Calculated properties

With hybrid DFT (HSE06), we obtain for Cs₄OI₂ (#139) a theoretical bandgap energy of 2.01 eV.